Ti4TaAl5 (P4/mmm) by DFT (PBEsol) -> mean atomic volume 15.9 Å^3/atom
Ag2F8PdSn (P-1) by SevenNet-0 (machine-learned potential) (remark: doubtful: it relaxed to a cell whose proportions differ from the given one's by over 8%) -> mean atomic volume 16.8 Å^3/atom
BaCaO6RuSr (F-43m) by HSEsol (remark: not the ground state) -> mean atomic volume 13.7 Å^3/atom
CaClO2Y (C2/m) by DFT (PBEsol) -> mean atomic volume 18.5 Å^3/atom